DFT results

crystal; space group; case; method; result
Nb8Cd; I4/mmm; -; DFT (PBEsol); "density of states within about 0.2 eV of the Fermi energy 0.984 states/eV per atom; Hill-averaged shear modulus GH 40.37 GPa; Young's modulus E in the Hill approximation 112.3 GPa; second-order elastic constant C11 210.2 GPa; second-order elastic constant C12 169.7 GPa; second-order elastic constant C13 132.6 GPa"
SnGeSb4Se8; -; sheet; DFT (PBEsol); E_form -0.25 eV atom⁻¹
Zn3Ag7; C2/m; -; DFT (PBEsol); average volume per atom 15.8 Å3/atom
KH3Cu2S2O10; C2/m; -; revTPSS; net magnetization 0.11 μB/atom